DFT results

r2SCAN predicts that AgCuIn₂Te₄ (I4̄, no. 82) (at 4 GPa) has a V/N of 29.9 Å³/atom.